| Formula | Case | Functional | Remark | ΔH_298 with respect to the isolated reactants [kJ mol⁻¹] |
|---|---|---|---|---|
| the reactant complex of the gas-phase ligand exchange W((CH3)3CN)2(N(CH3)2)2 + AlH3 → WH((CH3)3CN)2(N(CH3)2) + AlH2(N(CH3)2) | singlet | PW6B95-D3(BJ)//ωB97X-D3(BJ) | not checked against measurements | -152.1 |
| intermediate in the gas-phase oxidative addition of HBr to Mo(CO)5 to give MoHBr(CO)5 | on the singlet surface, new bonds made with the old ones still present | ωB97M-V//ωB97X-D3(BJ) (ωB97X-V for some structures) | not checked against measurements | -46.9 |